Computed values

1. ZrMnO4 (space group No. 14): DFT (r2SCAN) ΔEf -2.8 eV per atom
2. Nb4SO7 (space group No. 146): DFT (r2SCAN) crystallographic density Dx 6.289 g/cc, mean nearest-neighbour distance 2.087 Å, unit-cell parameter a 7.354 Å, length of lattice vector c 8.721 Å, ⟨d⟩ from the Nb site to its 6 NNs 2.139 Å
3. PtIrCu2Al2 (space group Fmm2): hybrid DFT (HSE06) near-Fermi-level density of states (DOS, window half-width ≈ 0.2 eV) 0.367 states/eV per atom
4. Ti4Mo3 (space group No. 166): DFT (PBEsol) c33 209.0 GPa, c44 49.19 GPa, ν_VRH 0.393, longitudinal sound velocity vl (polycrystalline) 5.610 km s⁻¹, polycrystalline transverse sound velocity 2.355 km s⁻¹, elastic Debye temperature θD 317.4 K